Simulation summary

Task: estimate the r²SCAN+rVV10 result for Cu$_4$Zr$_3$S$_8$ (P4$_3$32) (spin polarization neglected).
Answer: formation energy from the elements -1.17 eV/atom

Q: What does DFT (r2SCAN) give for BaCu$_3$ (R3m)?
A: The formation energy from the elements is 0.12 eV/atom.

Task: estimate the DFT (r2SCAN) result for BaTiGe$_3$O$_9$ (P$\bar{6}$c2).
Answer: formation energy from the elements -2.39 eV/atom

Task: estimate the DFT (r2SCAN) result for V$_8$O$_{15}$ (C2/m).
Answer: formation energy from the elements -2.56 eV/atom
Experimentally, V8O15 (P-1) has a formation enthalpy of -5526.2 kJ/mol (298 K).

Task: estimate the r²SCAN+rVV10 result for Mg2SnGeP4 (Pc).
Answer: formation energy from the elements -0.39 eV/atom

Task: estimate the DFT (r2SCAN) result for La$_3$Ni$_2$PtAl$_3$ (P$\bar{6}$2m).
Answer: formation energy from the elements -0.69 eV/atom

Task: estimate the r²SCANh result for Ba$_2$Sn$_2$AsP$_3$ (Fmm2).
Answer: formation energy from the elements -0.73 eV/atom

Q: What does r²SCAN+U give for PtW$_7$O$_{24}$ (P$\bar{1}$)?
A: The formation energy from the elements is -1.92 eV/atom.

Task: estimate the DFT (r2SCAN) result for CsSc3Pt2Sn (I4/mmm).
Answer: formation energy from the elements -0.89 eV/atom

Task: estimate the DFT (r2SCAN) result for Ti$_2$MnFe (Fm$\bar{3}$m).
Answer: formation energy from the elements -0.15 eV/atom

Q: What does hybrid DFT (HSE06) give for Ti2SnO6 (C2/m)?
A: The formation energy from the elements is -2.65 eV/atom.

Q: What does DFT (r2SCAN) give for Ti9Si2C8 (P63/mmc)?
A: The formation energy from the elements is -0.89 eV/atom.

Q: What does SCAN give for Al$_3$VO$_6$ (R3)?
A: The formation energy from the elements is -3.16 eV/atom.

Task: estimate the r²SCAN+rVV10 result for In4Se3S3 (I41md).
Answer: formation energy from the elements -0.71 eV/atom

Task: estimate the DFT (r2SCAN) result for NiPt$_2$Sn$_6$ (P4bm).
Answer: formation energy from the elements -0.30 eV/atom

Q: What does r²SCAN+rVV10 give for Sr$_6$Zn$_3$Ga$_2$Sn$_2$Se$_{16}$ (I2$_1$3)?
A: The formation energy from the elements is -1.35 eV/atom.